Calculated properties

1. HfTiV2Si4 [Pmmm]: LDA theoretical band-gap energy 0.00 eV
2. Rb2AgLaCl6 [Fm-3m], under biaxial strain of +0.75% in the (110) plane: HSE06@PBE theoretical band-gap energy 4.84 eV
3. SiS [Imma]: LC-ωPBE theoretical band-gap energy 5.56 eV
4. RbBr3 [R-3m], lattice parameters set to KBr3 values: TM theoretical band-gap energy 2.20 eV
5. Ta2Ru5Co [P4/mmm], -1.5% biaxial strain in the (100) plane: BEEF-vdW theoretical band-gap energy 0.00 eV
6. Mo3Pt5 [Pmm2]: HSE06 theoretical band-gap energy 0.00 eV
7. HfSn2S5Se [Cm], pressurized to 1 GPa: r²SCANh theoretical band-gap energy 1.40 eV
8. IrPdNi4Ge4Si2 [I4mm], +2.4% biaxial strain parallel to (100), zero out-of-plane strain: r²SCAN theoretical band-gap energy 0.00 eV
9. SrAgTeBr [P4/nmm], lattice parameters set to SrAgTeCl values: TPSS theoretical band-gap energy 1.59 eV
10. CTe2 [Cmce]: TASK theoretical band-gap energy 1.05 eV
11. LaV2O6 [C2/m], +3% biaxial strain in the (010) plane, other dimensions held: PBEsol theoretical band-gap energy 0.00 eV
12. CaCuO2 [Pmmn]: HSE06 theoretical band-gap energy 2.86 eV [experimental value: CaCuO2 (P4/mmm): band gap = 1.5 eV]